DFT results

Sn5S2Se2Te in R3m (at 2 GPa) was studied in GGA-PBEsol (remark: doubtful), where its shortest Sn–neighbor distance in the first coordination shell equals 2.856 Å.
SnSe in No. 11 was studied in rVV10, where its shortest Sn–neighbor distance in the first coordination shell equals 2.798 Å and its longest Sn bond length in the first coordination shell equals 2.927 Å.